Q: What does MACE-MPA-0 (machine-learned potential) give for SnGe4Si (P3m1)?
A: The shear modulus (Hill average) is 30.35 GPa, the Young's modulus (Hill average) is 78.72 GPa, the elastic constant C11 is 108.2 GPa, the elastic constant C12 is 44.17 GPa, the elastic constant C13 is 39.39 GPa and the elastic constant C33 is 118.9 GPa.

Q: What does DFT-PBEsol give for Hf4Pd (I4/mmm)?
A: The elastic constant C33 is 131.4 GPa, the elastic constant C44 is 75.74 GPa, the Poisson's ratio (Hill average) is 0.329, the longitudinal speed of sound in a polycrystal is 3.695 km/s, the transverse speed of sound in a polycrystal is 1.867 km/s and the elastic Debye temperature is 229.7 K.

Q: What does DFT-HSE06 give for rhombohedral Sb ((11-20) plane strained biaxially by -0.5%) (remark: doubtful: the k-mesh, or the interpolation on it, may be too coarse)?
A: The density of states within about 0.2 eV of the Fermi level is 0.050 states/eV per atom.

Task: estimate the PBEsol+D3(BJ) result for PbMgCs2Cl6 (Fm-3m).
Answer: electron effective mass 0.44 m_e

Task: estimate the evGW0@r2SCAN result for ordered Hf0.5Zr0.5RhAs (R3m) (in the HfZrRh2Sb2 lattice).
Answer: theoretical band gap 0.5 eV

Q: What does DFT-HSE06 give for rhombohedral perovskite NbKO3 (+1% equibiaxial strain in (10-10), other strain components zero)?
A: The theoretical band gap is 3.8 eV.

Task: estimate the PET-MAD-S 1.6+D3(BJ) (machine-learned potential) result for delafossite AlAgO2 (R-3m) ((0001) plane strained biaxially by +0.8%).
Answer: energy relative to the unstrained cell 1.651 meV/atom and mean in-plane stress, positive in tension 2.970 GPa

Task: estimate the DFT-PBEsol result for ordered Zr0.5Ti0.5O (P321).
Answer: formation energy -2.7 eV/atom

Task: estimate the DFT-PBEsol result for ordered Mg0.75Zn0.25Se (R-3m) (at p = 5 GPa) (remark: without LO-TO splitting).
Answer: highest zone-center phonon 349 cm-1

Q: What does DFT-r2SCAN give for ordered KNa0.5Li0.5S0.5Se0.5 (Pmm2) ((100) plane strained biaxially by +0.5%) (remark: without LO-TO splitting)?
A: The highest zone-center phonon is 301 cm-1.

Q: What does DFT-PBEsol give for SnPb2S3 (P-3m1)?
A: The formation energy is -0.5 eV/atom.

Q: What does DFT-PBEsol give for AgPdLu2 (P4/mmm)?
A: The bulk modulus is 95 GPa.